First-principles data

hybrid DFT (HSE06) gives Zr replacing Y complexed with Ca replacing Y (Zr_Y–Ca_Y) in cubic yttrium sesquioxide (charge +1, spin 1/2, on the Y site with 6 O at a mean 2.28 Å and the Y site with 6 O at a mean 2.28 Å, about C1 symmetry, nucleus: O with 4 Y at 2.26 to 2.35 Å, 2.83 Å from the atom with the most spin) an atomic p spin population ρ_p (PAW sphere) of 0.062 electrons.